Computed values

* Au6 Ga2 Sr1 (C2/m), neutral Sr vacancy, 36 atoms per supercell, pure elements as reference: r2SCAN+SOC (remark: doubtful: it includes the strain energy of another functional's geometry) ΔEf 3.81 eV
* Nb2Sn3S6Se4 (P1), V substituting for Sn (next to 4 S and 2 Se), 1 in 6: rVV10 (remark: doubtful: it relaxed to a cell whose proportions differ from the given one's by over 8%) net μ_spin per cell 1 Bohr magnetons, largest on-site spin moment 0.951 Bohr magnetons
* ordered In0.75Ga0.25Sb (P-4m2), neutral Sb self-interstitial, 32 atoms per supercell, pure elements as reference: GGA-PBEsol (remark: doubtful) ΔEf 1.84 eV
* Au5 Ti3 (P4/mmm), (110)-oriented surface, film thickness 4.8 Å: PBEsol+SOC (remark: doubtful) work function 4.69 eV